First-principles data

Compound  Symmetry  Method  G [GPa]  Elastic modulus [GPa]
PtGeTe  P2_13  r²SCAN+rVV10  76  191
RuO4  P-43n  DFT-r2SCAN  7  17
Ho5NiBi2  Pnma  r²SCAN+rVV10  35  89
perovskite-type YRh3B  Pm-3m  DFT-r2SCAN  93  241
LaPd4In2  I4/mmm  DFT-r2SCAN  33  89
Mn2CrSbO6  R3  r²SCAN+U+rVV10  61  164
ZnSbO2Cl  P2_1/m  r²SCAN+rVV10  27  70
AgTa2Te4  C2/m  r²SCAN+rVV10  18  49
V3B2  P4/mbm  DFT-PBEsol  213  508
Sc4HgS2  Cmcm  r²SCAN+rVV10  47  121
Tc3Fe9Co  P1  DFT-r2SCAN  85  223
V4GaAlN2  P-6m2  DFT-r2SCAN  124  296